{"compound": "CdZn₃S₃Se", "space_group": "P3m1", "system": "neutral Cd antisite on the Zn site (Cd_Zn) (next to 1 S and 3 Se), 32-atom cell, μi = μi(pure element)", "method": "PBEsol+D3(BJ)", "remark": "doubtful: it includes the strain energy of another functional's geometry", "defect formation energy [eV]": 0.3}
{"compound": "MgSc₂SnN₄", "space_group": "Pmm2", "system": "neutral vacant Sc site (Vac_Sc) (site 2 of 2), 32-atom cell, μi = μi(pure element)", "method": "r2SCAN+D3(BJ)-ATM", "defect formation energy [eV]": 10.5}
{"compound": "Sb₂SSeI₂", "space_group": "Pm", "system": "neutral Se antisite on the I site (Se_I) (3-fold site), 24-atom cell, μi = μi(pure element)", "method": "DFT-LDA", "defect formation energy [eV]": 1.4}
{"compound": "InGa₅AlSb₇", "space_group": "Cm", "system": "neutral vacant Sb site (Vac_Sb) (site 7 of 7), 28-atom cell, μi = μi(pure element)", "method": "r2SCAN+SOC", "remark": "doubtful: it includes the strain energy of another functional's geometry", "defect formation energy [eV]": 3.1}
{"compound": "TaNb14Sb", "space_group": "P4/mmm", "system": "neutral Nb vacancy (site 5 of 5), 32-atom cell, from the pure elements", "method": "AM05", "remark": "doubtful: it includes the strain energy of another functional's geometry", "defect formation energy [eV]": 3.1}
{"compound": "Ti₄MnSe₈", "space_group": "I4̄m2", "system": "neutral interstitial H (Hᵢ), 26-atom cell, μi = μi(pure element)", "method": "hybrid DFT (HSE06)", "remark": "doubtful: it includes the strain energy of another functional's geometry", "defect formation energy [eV]": 0.1}
{"compound": "LaPdGa₅", "space_group": "P4/mmm", "system": "neutral vacant Pd site (Vac_Pd), 28-atom cell, μi = μi(pure element)", "method": "DFT (r2SCAN)", "defect formation energy [eV]": 2.6}
{"compound": "Tl₂CN₂", "space_group": "P1̄", "system": "neutral vacant Tl site (Vac_Tl) (site 2 of 3), 30-atom cell, μi = μi(pure element)", "method": "PET-MAD-S 1.6 (machine-learned potential)", "defect formation energy [eV]": 1.0}
{"compound": "Sn₂GeSi₂", "space_group": "P1", "system": "neutral vacant Ge site (Vac_Ge) (next to 1 Si and 3 Sn), 30-atom cell, μi = μi(pure element)", "method": "PET-MAD-S 1.6 (machine-learned potential)", "defect formation energy [eV]": 2.2}
{"compound": "In₂TiO₅", "space_group": "Cmcm", "system": "neutral O self-interstitial (Oᵢ), 48-atom cell, μi = μi(pure element)", "method": "DFT-LDA", "remark": "doubtful: it includes the strain energy of another functional's geometry", "defect formation energy [eV]": 0.4}
{"compound": "Cd₃ZnSe₄", "space_group": "Pm", "system": "neutral vacant Cd site (Vac_Cd) (site 3 of 3), 32-atom cell, μi = μi(pure element)", "method": "DFT (PBEsol)", "defect formation energy [eV]": 3.2}
{"compound": "LaRh₂PtB", "space_group": "P4/mmm", "system": "neutral vacant Pt site (Vac_Pt), 30-atom cell, μi = μi(pure element)", "method": "hybrid DFT (HSE06)", "remark": "doubtful: it includes the strain energy of another functional's geometry", "defect formation energy [eV]": 1.6}
{"compound": "Ni₃Sn₂Sb₂", "space_group": "P1", "system": "neutral Ni antisite on the Sb site (Ni_Sb) (5-fold site), 35-atom cell, μi = μi(pure element)", "method": "r2SCAN+rVV10", "remark": "doubtful: it includes the strain energy of another functional's geometry", "defect formation energy [eV]": 1.1}
{"compound": "Zn₆SeTe₅", "space_group": "Pm", "system": "neutral vacant Zn site (Vac_Zn) (site 2 of 6), 24-atom cell, μi = μi(pure element)", "method": "DFT-LDA", "remark": "doubtful: it includes the strain energy of another functional's geometry", "defect formation energy [eV]": 2.5}
{"compound": "Ta₂Mo₂S₇Te", "space_group": "P3m1", "system": "neutral vacant S site (Vac_S) (site 7 of 7), 36-atom cell, μi = μi(pure element)", "method": "rev-vdW-DF2", "defect formation energy [eV]": 3.4}
{"compound": "TiVO4", "space_group": "Pnc2", "system": "neutral V vacancy, 24-atom cell, from the pure elements", "method": "DFT (PBEsol)", "defect formation energy [eV]": 6.7}